Calculated properties

[HSE06] ferroelectric orthorhombic HfO₂, H-F pair (Hᵢ–F_O): metastable trap level Et − Ev (2+/+) = 5.45 eV, metastable trap depth Ec − Et (2+/+) = 0.63 eV, metastable trap level Et − Ev (+/0) = 2.18 eV, metastable trap depth Ec − Et (+/0) = 3.90 eV, metastable trap level Et − Ev (0/−) = 5.63 eV, metastable trap depth Ec − Et (0/−) = 0.45 eV